A top Ga atom (originally bonded to 3 F and 2 O) carrying 2 Cl (the surface has 2 F fewer) on fluorinated β-Ga2O3(010), with 11.6 F per nm² (1.37 nm² cell) was studied in r2SCAN+rVV10 (remark: a state may be metastable; the surface is metastable, as it has a lower form), where its Bader partial charge on the gallium atom equals 1.93 e, its combined Bader charge of the ligands equals -1.06 e, its outward relaxation of the Ga atom equals 0.05 Å, its shortest Ga–surface bond length equals 1.85 Å and its remaining surface coordination of the Ga atom, ligands excluded equals 3. Within HSE06-D3(BJ)//r2SCAN+rVV10 with a ωB97M-V cluster correction, the etch step (*Si)3Si(CH3) + H2O(g) → (*Si)2Si(CH3)(OH) + *SiH (H2O breaking the Si-Si back bond) on Si(111), with one CH3 on each top Si atom (1.15 nm² cell) (remark: not checked against measurements) is found to have an adsorption energy ΔE_ads of the unreacted species (more negative = more strongly bound) of -0.10 eV and a reaction energy from separated reactants to product of 0.70 eV. the reaction RuH(PF2)2(PF3)* → RuH(PF2)2* + PF3* on Ru(0001) was studied in harmonic transition-state theory on RPBE//rev-vdW-DF2 (remark: only an estimate, as no saddle converged), where its log10 kf(200 °C) in s⁻¹ equals -3.7, its log10 kf(300 °C) in s⁻¹ equals -0.8, its log10 kf(400 °C) in s⁻¹ equals 1.3 and its 300 °C reverse rate constant per site at unit coverages, log10(k/s⁻¹) equals 0.5. the reaction Al(N(CH3)2)3* + Ti(CH3)Cl3* → Al(N(CH3)2)3Cl* + Ti(CH3)Cl2* on Al-terminated γ-TiAl(110) was studied in harmonic transition-state theory on r2SCAN+rVV10//rev-vdW-DF2 (remark: the same calculation in rev-vdW-DF2 missed its lab check on barriers; the slab's lower magnetic state isn't used), where its log10 of the site-normalized forward rate constant in s⁻¹ at unit coverages, 200 °C equals -0.5, its log10 of the site-normalized forward rate constant in s⁻¹ at unit coverages, 300 °C equals 1.9 and its log10 of the site-normalized forward rate constant in s⁻¹ at unit coverages, 400 °C equals 3.6. tetragonal (P42/nmc) Hf0.5Zr0.5O2 with Y on 3.12% of the cation sites, Sc on 3.12% of the cation sites and compensating vacancies on 1.56% of the O sites (stress-free, one quasi-random Hf15Zr15YScO63 cell) was studied in HSE06 (remark: the same calculation in r2SCAN+rVV10 missed its lab check), where its direction-averaged clamped-strain static permittivity equals 55.5, its lowest principal low-frequency permittivity at constant strain, electronic plus ionic equals 19.2, its intermediate principal component of the static permittivity tensor (clamped) equals 71.5 and its largest eigenvalue of the static dielectric tensor at fixed strain equals 75.9. the dissociation step Mo(PF₃)₄(a) → Mo(PF₃)₃(a) + PF₃(a) on the Si-terminated (101̄1) slab of hexagonal MoSi₂ was studied in harmonic transition-state theory on optB88-vdW//rev-vdW-DF2 (remark: the same calculation in rev-vdW-DF2 missed its lab check on barriers), where its log10 kf(200 °C) in s⁻¹ equals 6.8, its log10 kf(300 °C) in s⁻¹ equals 7.9, its log10 kf(400 °C) in s⁻¹ equals 8.6 and its 300 °C reverse rate constant per site at unit coverages, log10(k/s⁻¹) equals -5.3. Within r2SCAN+rVV10, the reaction O-H* + Mo(cht)(CO)3 → O-Mo(CO)3(cht·H)* (Mo(cht)(CO)3 = tricarbonyl(cycloheptatriene)molybdenum) on β-Si₃N₄(0001) surface terminated with 6.0 OH nm⁻² and 6.0 NH nm⁻² (supercell area of 1.50 nm²) (remark: the slab has a lower form) is found to have a product-state length of the newly formed H–C bond of 1.09 Å and a product-state length of the newly formed Mo–O bond of 2.16 Å. A gadolinium substitutional on zirconium in ordered Hf₀.₅Zr₀.₅O₂ (Cmmm) was studied in r2SCAN, where its number of unpaired spins in the 0 charge state (4f electrons not counted) equals 1 and its number of unpaired spins in the -1 charge state (4f electrons not counted) equals 0.0. the rutile phase of TiO₂ ((111) film clamped to the lattice of RhO2, space group C2/m, the ideal rutile cell's axes a ≤ b, single domain at 0 K and fixed strain) was studied in r2SCAN+rVV10 with PBEsol's Born charges and ε∞ (remark: this method missed its lab check; its symmetry isn't settled; undoped rutile TiO2 comes out much too soft), where its through-thickness large-signal dielectric constant κ for a ±1 MV/cm field swing equals 332, its induced polarization along the film normal at E = 1 MV/cm equals 29.33 μC/cm2 and its energy stored per unit volume at a through-thickness field of 1 MV/cm equals 14.78 J/cm³. Within ωB97M-V//ωB97X-D3(BJ), the gas-phase dissociative ionization e⁻ + CoCp(CO)(NH3) → CoCp(NH3)⁺ + CO + 2 e⁻ (remark: not checked against measurements; a ground state's spin is unsure) is found to have a reaction threshold energy from thermochemistry at 0 K of 6.76 eV. electron-induced dipolar dissociation (DD) of an isolated CoI molecule into Co⁺ and I⁻ was studied in r2SCAN-D4//ωB97X-D3(BJ) (remark: not checked against measurements), where its reaction threshold energy from thermochemistry at 0 K equals 7.77 eV. MoO(CH₂CHCH₂)* on Mo(321) was studied in r2SCAN+rVV10//rev-vdW-DF2 (remark: the same calculation in rev-vdW-DF2 missed its lab check), where its formation energy referenced to solid Mo and gas-phase CH₄, H₂O and H₂ equals -0.08 eV.